Q: What does a photovoltaic cell's simulation (drift-diffusion, with HSE06's gap and AMSET on r²SCAN's bands) give for cadmium zinc selenide (CdZnSe2) in No. 115 (light: sun, lifetime: 1, gap: HSE06, bands: semilocal)?
A: The PCE under solar illumination is 18.0 %, the open-circuit voltage under solar illumination is 1.13 V, the short-circuit current density J_sc normalized to solar irradiance is 194 mA/W and the solar cell fill factor in sunlight is 82 %.